Simulation summary

[HSE] Sc2RuCd2 (I4/mmm), on the lattice of Sc2RuZn2: minimum optical phonon frequency ω_min at the Γ point (imaginary modes negative) = 117.9 cm-1
[GGA-PBEsol] SrCaPd2Au8 (Imm2): electronic density of states near the Fermi level (within about 0.4 eV) = 0.278 states/eV per atom, G_Hill = 42.97 GPa, Young's modulus E in the Hill approximation = 115.4 GPa, ω_max(Γ) of the simulation cell = 208.8 cm-1, energy relative to the composition-weighted average of SrPdAu4 and CaPdAu4 in their P-6m2 forms = -0.948 meV atom⁻¹, ν (Hill average) = 0.343
[HSE] Sc2HfN3 (I4/mmm): minimum optical phonon frequency ω_min at the Γ point (imaginary modes negative) = 183.6 cm-1
[r²SCAN] ScInAl2N4 (Cm): volume per atom = 10.2 Å³ per atom